Calculated properties

## tetragonal AuCs5SOSe (P4mm, #99)
r2SCAN results
remark: doubtful: the cell and its end members may not have kept one structure
energy of mixing from Cs5AuO2Se and Cs5AuS2Se in the P4/mmm structure: -5.625 meV/atom